Task: estimate the HSE06 hybrid DFT result for H interstitial near the o-Hf₀.₅Zr₀.₅O₂(100)/a-SiO₂ interface (4.0 Å into the orthorhombic Hf0.5Zr0.5O2 from interface 2, bonded to 1 O at charge +1, bonded to 2 Hf + 1 Zr at charge -1) (remark: one site in one model; the H stays a proton, with its electrons on the stack's own atoms; this method missed its lab check).
Answer: effective correlation energy U (charge 0) -2.01 eV

Task: estimate the harmonic transition-state theory on RPBE//rev-vdW-DF2 result for the elementary step CO_ads → C_ads + O_ads at the Si-terminated Mo₅Si₃(110) surface (remark: the surface itself rearranges; a much lower path may exist).
Answer: log10 of the forward rate constant in s⁻¹ (200 °C) -14.7, log10 of the forward rate constant in s⁻¹ (300 °C) -10.1, log10 of the forward rate constant in s⁻¹ (400 °C) -6.8, log10 of the backward rate constant in s⁻¹ (300 °C, per site at unit coverages) -7.2 and log10 of the reaction probability per collision from the gas (300 °C) -15.6